compound & space group & case & method & AFM transition temperature T_N from linear-response J_ij [K] & lab value \\
\hline
cubic perovskite TlMnCl3 & Pm-3m & transition: Néel & r2SCAN linear response, Monte Carlo & 144 & TlMnCl3 (phase not stated): Néel temperature 113 K (neutron diffraction) \\
FeF₃ & R32, No. 155 & transition: Néel & r2SCAN linear response, Monte Carlo & 459 & FeF3 (R-3c): Néel temperature 365 K (approximate) \\